r²SCAN+rVV10 run on shorted parallel-plate capacitor made of (0001)-oriented WZ Ga0.67Sc0.33N and (001)-oriented, aluminum-terminated RuAl electrodes, 8 cation planes thick, ordered alloy with zigzag chains of the rarer cation, CsCl-type RuAl strained to fit the film, abrupt single-domain model (remark: not checked against measurements) finished: electric field in the film perpendicular to the interfaces (positive in the polarisation direction) = -1.2 MV/cm
PBEsol on r²SCAN+rVV10 geometries run on SrRuO3/t-PbTiO3 (P4mm)/SrRuO3 (001) junction with SrO-terminated electrodes at zero bias (short circuit), 17 cation planes thick, ending in TiO2, cubic perovskite SrRuO3 strained to fit the film, abrupt single-domain model, with Nb in place of all the outermost cations at its top interface, polarized away from the top interface (remark: not checked against measurements; sensitive to the k-mesh; carriers spilled into the film in r2SCAN+rVV10, so barriers and fields reflect a pinned band edge, not the interface) finished: electric field in the film perpendicular to the interfaces (positive in the polarisation direction) = -1.5 MV/cm
LDA on r²SCAN+rVV10 geometries run on shorted parallel-plate capacitor made of (0001)-oriented WZ Al0.67Sc0.33N and (111)-oriented, titanium-terminated TiN electrodes, 8 cation planes thick, ordered alloy with zigzag chains of the rarer cation, rock-salt TiN strained to fit the film, abrupt single-domain model, with W in place of the metal of the electrode's first plane at its top interface, polarized toward the top interface (remark: not checked against measurements; the electrode is strained by up to 5.6%; an electrode reconstructed) finished: electric field in the film perpendicular to the interfaces (positive in the polarisation direction) = 3.7 MV/cm
PBEsol in Quantum ESPRESSO on r²SCAN+rVV10 geometries run on polar orthorhombic HfO2(001) thin film (space group Pca2_1) with silicon-terminated NiSi2(001) top and bottom electrodes shorted together, 8 cation planes thick, fluorite-type NiSi2 strained to fit the film, abrupt single-domain model, polarization counted from cubic fluorite (remark: not checked against measurements; the electrode is strained by up to 6.7%; an electrode reconstructed) finished: electric field in the film perpendicular to the interfaces (positive in the polarisation direction) = -0.6 MV/cm
LDA on r²SCAN+rVV10 geometries run on orthorhombic (Pca2_1) Hf0.5Zr0.5O2(001) ferroelectric capacitor with Mo(110) electrodes at zero bias, 8 cation planes thick, ordered alloy, bcc Mo strained to fit the film, abrupt single-domain model, polarization counted from cubic fluorite, with 1 O added for each outermost cation at its top interface, polarized away from the top interface (remark: not checked against measurements) finished: electric field in the film perpendicular to the interfaces (positive in the polarisation direction) = -2.0 MV/cm
RPBE on r²SCAN+rVV10 geometries run on orthorhombic (Pca2_1) Hf0.5Zr0.5O2(001) ferroelectric capacitor with W(110) electrodes at zero bias, 8 cation planes thick, ordered alloy, bcc W strained to fit the film, abrupt single-domain model, polarization counted from cubic fluorite, with 1/6 O removed for each outermost cation at its top interface, polarized away from the top interface (remark: not checked against measurements) finished: electric field in the film perpendicular to the interfaces (positive in the polarisation direction) = 2.9 MV/cm
r²SCAN+rVV10 run on shorted parallel-plate capacitor made of (0001)-oriented WZ Zn0.67Mg0.33O and (111)-oriented, carbon-terminated TaC electrodes, 8 cation planes thick, ordered alloy with zigzag chains of the rarer cation, rock-salt TaC strained to fit the film, abrupt single-domain model (remark: not checked against measurements; a band edge is near the Fermi level in r2SCAN+rVV10, so carriers may spill into the film) finished: electric field in the film perpendicular to the interfaces (positive in the polarisation direction) = 10.7 MV/cm
RPBE on r²SCAN+rVV10 geometries run on a shorted capacitor of polar (Pca21) ZrO2 (001) between W(110) electrodes, 8 cation planes thick, bcc W strained to fit the film, abrupt single-domain model, polarization counted from cubic fluorite, with 1/2 O removed and 1/2 F added for each outermost cation at its top interface, polarized away from the top interface (remark: not checked against measurements) finished: electric field in the film perpendicular to the interfaces (positive in the polarisation direction) = 2.8 MV/cm